DFT results

monoclinic (P21/c) Hf0.5Zr0.5O2 with Tb on 18.8% of the cation sites and compensating vacancies on 4.69% of the O sites, stress-free, one quasi-random Hf13Zr13Tb6O61 cell / r²SCAN+rVV10 / average QTAIM atomic charge of Tb 2.20 e / average QTAIM atomic charge of Hf 2.72 e / average QTAIM atomic charge of Zr 2.66 e / average QTAIM atomic charge of O -1.36 e